Simulation summary

crystal	symmetry	case	theory	remark	result	measured
CoPtSi	F-43m, no. 216	lattice parameters set to IrPtSi values	HSE06	-	calculated bandgap energy 0.00 eV	-
CaCdBi	I4/mmm, no. 139	-	TPSS	-	calculated bandgap energy 0.00 eV	-
CsAlS2	Ama2	-	PBEsol	-	calculated bandgap energy 3.32 eV	-
K2InBiI6	R3, no. 146	-	PBEsol	-	E_form -1.03 eV atom⁻¹	-
Cs2NaAlF6	Fm-3m, no. 225	-	SevenNet-0 (machine-learned potential)	-	lowest ω_opt(Γ) (< 0 if imaginary) 76.09 cm^-1	-
IrRhAl4	C2/m, no. 12	-	PBEsol	-	bulk modulus B 181 GPa	-
Co2Ni2GaHg3	Fmmm, no. 69	-	PBEsol	-	E_form 0.17 eV atom⁻¹	-
NaInO2	I-42d	-	r²SCAN+D3(BJ)	doubtful: it relaxed to a cell whose proportions differ from the given one's by over 8%	calculated bandgap energy 1.89 eV	NaInO2 (R-3m): band gap = 3.9 eV (powder)
ZrTi2N	Cmmm	-	PBEsol	-	mean atomic volume 14.7 Å^3/atom	-
ScNiC2	P4/nmm, no. 129	-	HSE06	-	density of states within about 0.2 eV of the Fermi energy 0.279 states/eV per atom	-
Rb2TeCl4I2	I4/m	on the lattice of Cs2TeCl4I2	r2SCAN	-	lowest ω_opt(Γ) (< 0 if imaginary) 27.17 cm^-1; relative permittivity εr (electronic contribution, averaged over directions) 3.526; long-wavelength index of refraction (isotropic average) 1.878; birefringence n∥ − n⊥ relative to the optic axis 0.314	-
ordered In0.5Ga0.5Sn	P4/mmm, no. 123	-	LDA	doubtful: it relaxed to a cell whose proportions differ from the given one's by over 8%	E_form 0.03 eV atom⁻¹	-
TaMoN2	Cmc21, no. 36	-	PBEsol+DMFT	-	max. long-lived d moment (PM state) 0.076 Bohr magnetons; largest instantaneous d-electron local moment 1.667 Bohr magnetons; mass enhancement m*/m 1.093	-
BaAlAu2Zn	I-4m2, no. 119	lattice parameters set to BaMgAu2Zn values	HSE12s+SOC	-	calculated bandgap energy 0.00 eV	-
AuCuIn2Te4	I-42m, no. 121	lattice parameters set to AgCuIn2Te4 values	PBEsol	without LO-TO splitting	highest Γ-point phonon frequency 173 cm^-1	-
Zr3Co	Cmcm, no. 63	-	EAM (force field)	doubtful: it relaxed to a cell whose proportions differ from the given one's by over 8%	lowest ω_opt(Γ) (< 0 if imaginary) 73.92 cm^-1	-
magnesium hexafluorotitanate (MgTiF6)	Fm-3m, no. 225	-	PBEsol	-	mean atomic volume 14.3 Å^3/atom	-
CaCo2SiSb	I4mm, no. 107	+2.4% biaxial strain parallel to (001), zero out-of-plane strain	r2SCAN	-	lowest ω_opt(Γ) (< 0 if imaginary) 142.1 cm^-1	-
CaPb4S5	I4/m, no. 87	-	r2SCAN	-	relative permittivity εr (electronic contribution, averaged over directions) 10.81; long-wavelength index of refraction (isotropic average) 3.288	-
MgIr3	Imm2	-	HSE06	-	bulk modulus B 282 GPa	-
Sc3In3Ga2N8	P2/m	+2.4% biaxial strain in the (010) plane, other dimensions held	r²SCAN+D3(BJ)+SOC	-	strain energy 19.04 meV/atom; average in-plane stress (tensile positive) 10.63 GPa	-
ordered Mg0.6Zn0.4S0.8Te0.2	P1, no. 1	-	r²SCAN+D3(BJ)-ATM	doubtful: it includes the strain energy of another functional's geometry	E_form -1.27 eV atom⁻¹	-
LaAuZnGa2	I-4m2, no. 119	-	MACE-MPA-0 (machine-learned potential)	-	mean atomic volume 20.7 Å^3/atom	-
Ag3TiRh4	P4/mmm, no. 123	-	r2SCAN	without LO-TO splitting	highest Γ-point phonon frequency 221 cm^-1	-
ordered In0.2Al0.8As0.8Sb0.2	I-4m2, no. 119	-	r2SCAN	-	ε(0) 11.4	-
ZrRuAg2	I4/mmm	-	SevenNet-l3i5 (machine-learned potential)	-	bulk modulus B 132 GPa	-
Au4AgIn	C2/m, no. 12	-	PBEsol	without LO-TO splitting	highest Γ-point phonon frequency 160 cm^-1	-
CsTlCu2Br4	I222	-	r2SCAN	-	hole eff. mass (directional harmonic avg.) 2.651 m0; largest normal-mode wavenumber at the simulation cell's Brillouin-zone center 301.2 cm^-1	-
BaCaZnBi2	Cmc21, no. 36	(001) biaxial strain, ε = +1%	PBEsol	-	lowest ω_opt(Γ) (< 0 if imaginary) 39.38 cm^-1	-
SrOBr	C2/m	on the lattice of CaOBr	HSE06+BSE	-	EB of the lowest-lying direct exciton 2.699 eV	-
Mg3MoAs4	Pmn21, no. 31	-	TASK	doubtful	hole eff. mass (directional harmonic avg.) 0.707 m0	-
NbWMo2	P4/mmm, no. 123	-	PET-OMAD-S (machine-learned potential)	-	bulk modulus B 244 GPa	-